Cu4PbP10 (copper lead phosphide) (space group R3m) by MACE-MPA-0 (machine-learned potential) → heat of formation -0.10 eV atom⁻¹
Ba2ZrTiO6 (barium zirconium titanium oxide) (space group P4mm) by r²SCAN (remark: doubtful: it includes the strain energy of another functional's geometry) → heat of formation -3.54 eV atom⁻¹